First-principles data

Compound	Space group	Theory	Small-sphere absorption in water over the 400–700 nm range [μm²/μm³]	Small-sphere absorption in water over the 700–1350 nm range [μm²/μm³]
V6GeP	#200	r²SCAN	9.9	3.5